Simulation summary

AlKSeS [P1, no. 1] by PET-OMAD-S (machine-learned potential) → G_VRH 7.80 GPa, VRH-averaged elastic modulus E 20.22 GPa, ω_max(Γ) of the simulation cell 486.5 cm⁻¹, ΔE vs. C2 order -1.774 meV/atom, Hill-averaged Poisson ratio 0.297, longitudinal sound speed in the polycrystalline material 3.186 km s⁻¹
Co3Si [P63/mmc, no. 194], uniaxially strained by +3% along [1-100] by MACE-MPA-0 (machine-learned potential) → V/N 11 Å^3/atom
MgZrZn [P4/nmm], on the lattice of MgZrAg by DFT (r2SCAN) → mean NN distance 2.878 Å, ⟨d⟩ from the Zn site to its 12 NNs 3.037 Å
CuRbF6 [R-3m, no. 166] by PET-MAD-S 1.6 (machine-learned potential) → incompressibility 21 GPa
CuAg4Cl5 [R3m, no. 160], (0001) biaxial strain, ε = +0.8% by hybrid DFT (HSE06) → calculated minimum direct energy gap 2.079 eV, E(ε) − E(0) 0.239 meV/atom, half-trace of the in-plane stress tensor (compression negative) 0.232 GPa
Zn5BeTe6 [P3m1, no. 156] by DFT (r2SCAN) → V/N 28 Å^3/atom
SiH8 [I-4m2, no. 119], at 0.5 GPa by DFT (LDA) → average electron effective mass 0.55 m_0
Ga2In3BSb6 [P3m1, no. 156], (11-20) biaxial strain, ε = -2% by DFT (r2SCAN) → strain perpendicular to the (11-20) plane 1.571 %